Simulation summary

MACE-MPA-0 (machine-learned potential) gives CrTaN2 [P4/mmm] a V/N of 9.8 Å³ per atom.
PET-MAD-S 1.6 (machine-learned potential) gives Ti3NiSi4 [Pm] (-1% biaxial strain in the (001) plane) a V/N of 14.0 Å³ per atom.
PBE predicts that tetragonal F4K2Pd [I4/mmm] has a V/N of 17.9 Å³ per atom.
PET-OMAD-S (machine-learned potential) predicts that orthorhombic Nb3Sb4Ta [Pmm2] (under 1.5 GPa pressure) has a V/N of 20.5 Å³ per atom.